Calculated properties

With r2SCAN+rVV10, we obtain for Er2TbTe6Tl3 (C2/m) a hole mass (normal to the ab plane) of 0.15 m_e, a hole mass (along a) of 0.27 m_e and a hole mass (along b) of 0.27 m_e. With r2SCAN+U+rVV10, we obtain for Fe2I8Rb3 (P1) a volume of 44 Å³ per atom. Calculations on AlTaO4 (I41/a) with DFT (r2SCAN) yield a hole mass (in the ab plane) of 3.5 m_e and a hole mass (along c) of 3.2 m_e. With DFT (r2SCAN), we obtain for InLa4Mg (C2/m) a nearest neighbours (La–In) of 3.42 Å and a nearest neighbours (La–Mg) of 3.44 Å. Calculations on Ni12Sc2Si7 (P-3) with DFT (r2SCAN) yield a nearest neighbours (Ni–Si) of 2.26 Å and a nearest neighbours (Sc–Si) of 2.80 Å. Calculations on Pt2AlSi (P21/m) with DFT (r2SCAN) yield a mean Bader basin volume (Pt) of 23.8 Å³, a mean Bader basin volume (Al) of 6.6 Å³ and a mean Bader basin volume (Si) of 10.3 Å³. Calculations on Cu2Mn3S8Ti (R-3m) with hybrid DFT (HSE06) yield a calculated gap of one spin of 1.04 eV. With r2SCAN+rVV10, we obtain for Rb2ZnGeSe4 (I-42m) an electron effective mass of 0.56 electron masses. With DFT (r2SCAN), we obtain for N2SiSr (I-42d) a field gradient Vzz (Sr) of 7.24 ×10²¹ V/m², a field gradient's asymmetry (Sr) of 0.00, a quadrupole coupling size (Sr) of 53.4 MHz, a highest NQR line (Sr) of 8.90 MHz, a field gradient Vzz (Si) of 1.52 ×10²¹ V/m² and a field gradient's asymmetry (Si) of 0.00. With r2SCAN+rVV10, we obtain for Al2Si2O5(OH)4 (Cc) a hole mass (along a) of 8.4 m_e and a hole mass (along b) of 20 m_e. Calculations on In2O4Ra (P21/m) with r2SCAN shifted to the HSE06 gap yield a refractive index at long wavelengths of 1.95, an electronic permittivity of 3.78, a refractive index at 589 nm of 1.99, a birefringence at long wavelengths of 0.020, a birefringence at 589 nm of 0.021 and a Abbe number of 28. With DFT (r2SCAN), we obtain for Ga4Pt7Y3 (C2/m) a states at Fermi level with spin-orbit coupling of 0.39 per eV per atom.